DFT results

| crystal | system | method | remark | ¹⁷O quadrupolar coupling constant C_Q [MHz] |
|---|---|---|---|---|
| low-density amorphous InGaZnO₄ (5.53 g/cm³) | O atom (bonded to 2 In, 1 Ga and 1 Zn; 3.41 Å from the defect) at an O vacancy (charge 0; the missing O was bonded to 3 In and 1 Ga; nearest metals In at 1.7 Å, Ga at 1.8 Å, In at 2.4 Å, In at 2.6 Å and Zn at 3.3 Å) | LAK on r²SCAN geometries | such values missed their lab check; a learned potential made the glass; the sign means little, as η is near 1 | 1.43 |